{"formula": "SrCuAs", "sg": "I4_1md", "case": "neutral Cu on the As site, 54-atom simulation cell, with respect to the elemental phases", "xc": "vdW-DF2", "remark": "doubtful: it includes the strain energy of another functional's geometry", "defect formation enthalpy ΔH_f [eV]": 1.90}
{"formula": "In8TeS2Se5", "sg": "P3m1", "case": "neutral Se vacancy (site 5 of 5), 48-atom cell, from the pure elements", "xc": "optB88-vdW", "remark": "doubtful: it includes the strain energy of another functional's geometry", "defect formation enthalpy ΔH_f [eV]": 1.97}
{"formula": "NbPdGe", "sg": "P-62m", "case": "neutral Nb vacancy, 27-atom cell, from the pure elements", "xc": "SevenNet-l3i5 (machine-learned potential)", "defect formation enthalpy ΔH_f [eV]": 0.55}
{"formula": "ordered Sn0.3125Ge0.125Si0.5625", "sg": "P1", "case": "neutral Si on the Ge site (next to 1 Ge, 1 Si and 2 Sn), 32-atom simulation cell, with respect to the elemental phases", "xc": "PET-OMAD-S (machine-learned potential)", "defect formation enthalpy ΔH_f [eV]": 0.06}
{"formula": "SnGe2Si9", "sg": "Cm", "case": "neutral Sn interstitial, 36-atom cell, from the pure elements", "xc": "PBEsol", "defect formation enthalpy ΔH_f [eV]": 3.27}
{"formula": "Ba3LaAu4", "sg": "P4/mmm", "case": "neutral Au-on-La antisite, 32-atom cell, from the pure elements", "xc": "r2SCAN", "remark": "doubtful", "defect formation enthalpy ΔH_f [eV]": 1.57}
{"formula": "In3Al3As5Sb", "sg": "P3m1", "case": "neutral vacancy on the As sublattice (site 3 of 5), 36-atom simulation cell, with respect to the elemental phases", "xc": "r2SCAN", "defect formation enthalpy ΔH_f [eV]": 3.04}
{"formula": "Ga2AlP3", "sg": "Cc", "case": "neutral Al on the Ga site (site 1 of 2), 48-atom simulation cell, with respect to the elemental phases", "xc": "PBEsol", "defect formation enthalpy ΔH_f [eV]": -0.34}
{"formula": "YSc5InN7", "sg": "Cm", "case": "neutral Li in an interstitial position, 28-atom simulation cell, with respect to the elemental phases", "xc": "HSE06", "remark": "doubtful: it includes the strain energy of another functional's geometry", "defect formation enthalpy ΔH_f [eV]": 2.67}
{"formula": "ordered Cd0.75Zn0.25Se0.5Te0.5", "sg": "Pmm2", "case": "neutral vacancy on the Te sublattice (next to 2 Cd and 2 Zn), 32-atom simulation cell, with respect to the elemental phases", "xc": "BLYP+D3", "remark": "doubtful: it includes the strain energy of another functional's geometry", "defect formation enthalpy ΔH_f [eV]": 2.71}
{"formula": "FePt2Ni", "sg": "P4mm", "case": "neutral vacancy on the Fe sublattice, 32-atom simulation cell, with respect to the elemental phases", "xc": "PBEsol", "defect formation enthalpy ΔH_f [eV]": 1.93}
{"formula": "La3Cu8Zn", "sg": "P3m1", "case": "neutral vacancy on the Cu sublattice (next to 6 Cu, 5 La and 1 Zn), 36-atom simulation cell, with respect to the elemental phases", "xc": "r2SCAN", "defect formation enthalpy ΔH_f [eV]": 0.82}
{"formula": "Sr2Ag4Zn3In", "sg": "P-4m2", "case": "neutral vacancy on the Zn sublattice (4-fold site), 30-atom simulation cell, with respect to the elemental phases", "xc": "rev-vdW-DF2", "remark": "doubtful: it includes the strain energy of another functional's geometry", "defect formation enthalpy ΔH_f [eV]": 0.78}
{"formula": "Hf8C4N3", "sg": "C2/m", "case": "neutral N on the C site (site 2 of 3), 30-atom simulation cell, with respect to the elemental phases", "xc": "r²SCAN+D3(BJ)", "defect formation enthalpy ΔH_f [eV]": -1.70}
{"formula": "CaGa2O4", "sg": "Fd-3m", "case": "neutral H interstitial, 28-atom cell, from the pure elements", "xc": "PBEsol", "remark": "doubtful: the cells may differ in a second way, such as a distortion that only some of them made, so their differences needn't come from the stated change", "defect formation enthalpy ΔH_f [eV]": 1.74}
{"formula": "K2Sc2Bi2Se", "sg": "I4/mmm", "case": "neutral Sc vacancy, 35-atom cell, from the pure elements", "xc": "PBEsol", "remark": "doubtful: the cell, or its vacuum, may be too small for this result", "defect formation enthalpy ΔH_f [eV]": 2.12}
{"formula": "Y3Sc4InN8", "sg": "Cm", "case": "neutral vacancy on the Sc sublattice (site 1 of 4), 32-atom simulation cell, with respect to the elemental phases", "xc": "PET-OMat-S (machine-learned potential)", "defect formation enthalpy ΔH_f [eV]": 8.77}
{"formula": "Cr2RhN", "sg": "P-6m2", "case": "neutral vacancy on the Cr sublattice, 36-atom simulation cell, with respect to the elemental phases", "xc": "HSE06", "remark": "doubtful: it includes the strain energy of another functional's geometry", "defect formation enthalpy ΔH_f [eV]": 1.71}
{"formula": "MnFe2Co3Ni6", "sg": "P2/m", "case": "neutral Fe on the Co site (next to 4 Co, 2 Fe, 2 Mn and 4 Ni), 24-atom simulation cell, with respect to the elemental phases", "xc": "optB88-vdW", "remark": "doubtful: it includes the strain energy of another functional's geometry", "defect formation enthalpy ΔH_f [eV]": 0.23}
{"formula": "Y3NiCu2Al3", "sg": "P31m", "case": "neutral Cu interstitial, 27-atom cell, from the pure elements", "xc": "PET-OMAD-S (machine-learned potential)", "defect formation enthalpy ΔH_f [eV]": 1.41}
{"formula": "Ni3AuSb8", "sg": "R-3", "case": "neutral Sb on the Ni site, 48-atom simulation cell, with respect to the elemental phases", "xc": "HSE06", "remark": "doubtful: it includes the strain energy of another functional's geometry", "defect formation enthalpy ΔH_f [eV]": 1.63}
{"formula": "CaY3Si8", "sg": "P-4m2", "case": "neutral vacancy on the Si sublattice (site 3 of 4), 24-atom simulation cell, with respect to the elemental phases", "xc": "HSE06", "remark": "doubtful: it includes the strain energy of another functional's geometry", "defect formation enthalpy ΔH_f [eV]": -0.58}
{"formula": "ordered AlP0.25Sb0.75", "sg": "R3m", "case": "neutral vacancy on the Sb sublattice (site 1 of 3), 32-atom simulation cell, with respect to the elemental phases", "xc": "PET-OMat-S (machine-learned potential)", "defect formation enthalpy ΔH_f [eV]": 3.06}
{"formula": "Pb4Sn3S7", "sg": "Imm2", "case": "neutral Pb vacancy (site 3 of 4), 28-atom cell, from the pure elements", "xc": "AM05", "remark": "doubtful: it includes the strain energy of another functional's geometry", "defect formation enthalpy ΔH_f [eV]": 1.47}